Formula & Symmetry & Case & Method & Remark & Stable dopant charge state q (the only one) [e] \\
\hline
stibnite Sb₂S₃ & - & point defect Naᵢ & DD-RSH-CAM & the carriers may be the host's own; a lower state may be missing; a further charge may be stable; this method missed its lab check & 1 \\
ordered AlSb₀.₇₅As₀.₂₅ & P-43m, #215 & point defect P_As, ordered phase of the alloy & DD-RSH-CAM & - & 0.00 \\
ordered GeSe₀.₂₅S₀.₇₅ & P-1, #2 & point defect Te_S, ordered alloy, Wyckoff position 2i, coordinated by 3 Ge at an average distance of 2.43 Å & r2SCAN+rVV10 with HSE06 band edges & - & 0.00 \\
rhombohedral BaTiO₃ & - & point defect Sn_Ti & r2SCAN with HSE06 band edges & - & 0.00 \\
ordered In₀.₅Al₀.₅P & P-4m2, #115 & point defect Kᵢ & DD-RSH-CAM & the carriers may be the host's own; a lower state may be missing; a further charge may be stable; this method missed its lab check & 1 \\
rhombohedral Bi₂Te₃ & R-3m, #166 & point defect Pdᵢ & DD-RSH-CAM & a lower state may be missing; a further charge may be stable; this method missed its lab check & 0.00 \\
ordered InAs₀.₂₅P₀.₇₅ & P-43m, #215 & point defect Bi_P, ordered phase of the alloy & DD-RSH-CAM & - & 0.00 \\
wurtzite InN & P63mc & Er on In's site & r2SCAN with HSE06 band edges & this method missed its lab check & 0.00 \\